DFT results

formula, space group, system, functional, result
orthorhombic Ba2Pt3PdGa4, C222, "neutral Pt-on-Ga antisite (Pt(Ga)) (site 2 of 3), 30-atom cell", DFT (PBEsol), density of states N(E) averaged over approximately EF ± 0.4 eV 0.502 states/eV per atom
tetragonal Y2ScGa2, P4/mbm, -, DFT-LDA, density of states N(E) averaged over approximately EF ± 0.4 eV 1.086 states/eV per atom
Hf2Ta2Se2TeS5, Cm, -, r²SCAN+rVV10, density of states N(E) averaged over approximately EF ± 0.4 eV 0.373 states/eV per atom; formation energy referenced to the Pm phases of HfTaSeTe3 and HfTaSeS3 15.57 meV atom⁻¹
TaWS2Se2, -, "As substituting for Se (next to 1 Ta and 2 W) in a sheet, 1 in 12", rMS-RPBEl, density of states N(E) averaged over approximately EF ± 0.4 eV 0.443 states/eV per atom
orthorhombic HfTi2N, Cmmm, -, HSE06 hybrid DFT, density of states N(E) averaged over approximately EF ± 0.4 eV 0.329 states/eV per atom
picotpaulite (Fe2TlS3), -, "neutral vacant S site (Va(S)) (4-fold site), 24-atom cell", r2SCAN meta-GGA, density of states N(E) averaged over approximately EF ± 0.4 eV 0.563 states/eV per atom; spin polarization near the Fermi level 23.31 %; largest single-site spin moment (m_max) 3.067 Bohr magnetons
Hf2Co3Si4, P21/c, -, r2SCAN meta-GGA, density of states N(E) averaged over approximately EF ± 0.4 eV 0.434 states/eV per atom
triclinic MgCoZn11, P-1, "In replacing Zn (In(Zn)) (next to 1 Co, 2 Mg and 9 Zn), 1 in 22", r²SCAN+rVV10+SOC, density of states N(E) averaged over approximately EF ± 0.4 eV 0.342 states/eV per atom